lone ruthenium adatom on a pseudomorphic Al monolayer film on Cu(111); r2SCAN+rVV10 (remark: the adatom is metastable, as it's lower once it enters or rearranges the surface; the adatom is partly embedded, or the surface buckles under it; the added element's arrangement is assumed); distance to the nearest Al atom (at its lowest site) 2.40 Å; height above the clean surface's outermost atom (at its lowest site) 1.68 Å; magnitude of its Hirshfeld spin moment (at its lowest site) 0.00 μB
isolated Ir adatom on Ir(111) with in-surface Al at a concentration of 1/4 ML; r2SCAN+rVV10 (remark: the added element's arrangement is assumed); distance to the nearest Al atom (at its lowest site) 2.38 Å; height above the clean surface's outermost atom (at its lowest site) 1.62 Å; Bader charge (at its lowest site) -0.62 e; magnitude of its Hirshfeld spin moment (at its lowest site) 0.55 μB
a single Al adatom on one layer of pseudomorphic Al on Ru(0001); r2SCAN+rVV10 (remark: the added element's arrangement is assumed); distance to the nearest Al atom (at the easiest hop's saddle) 2.78 Å; height above the clean surface's outermost atom (at the easiest hop's saddle) 2.33 Å; magnitude of its Hirshfeld spin moment (at the easiest hop's saddle) 0.00 μB
one adsorbed Au atom on the bare (10-10) surface of AlN; r2SCAN+rVV10; distance to the nearest Al atom (at the easiest hop's saddle) 2.64 Å; height above the clean surface's outermost atom (at the easiest hop's saddle) 1.70 Å; Bader charge (at the easiest hop's saddle) -0.50 e; magnitude of its Hirshfeld spin moment (at the easiest hop's saddle) 0.39 μB
one adsorbed Si atom on an Al(111) substrate; r2SCAN+rVV10; distance to the nearest Al atom (at its lowest site) 2.45 Å; height above the clean surface's outermost atom (at its lowest site) 1.76 Å; magnitude of its Hirshfeld spin moment (at its lowest site) 0.00 μB; energy in the hcp hollow less that in the fcc hollow -0.010 eV